DFT results

crystal  space group  system  method  lowest optical-branch frequency at the BZ center (negative for an imaginary mode) [cm-1]
WNb3O8  P2/m, No. 10  -  PET-MAD-S 1.6 (machine-learned potential)  79.36
WC-type CrC  P-6m2  -2% biaxial strain in the (0001) plane  PBE  568.4